DFT results

compound & space group & method & mean atomic volume [Å^3/atom] \\
\hline
Zr2TiAl & P4/mmm & r2SCAN meta-GGA & 19.7 \\